First-principles data

1. InGaZnO4 (amorphous, quench rate = 270 K/ps), O atom (bonded to 3 In and 1 Ga; 2.97 Å from the defect) at interstitial H (charge -1; as a hydroxyl; nearest metals Ga at 2.5 Å, Ga at 2.6 Å, Zn at 2.6 Å, In at 2.7 Å and Ga at 2.8 Å): LAK on r²SCAN geometries (remark: such values missed their lab check; a learned potential made the glass; it may ionize in a larger cell; metals trap two of the electrons, and in HSE06 such forms are almost never as stable as charge +1; includes a lasting rearrangement of the glass) ¹⁷O quadrupolar coupling constant C_Q -3.07 MHz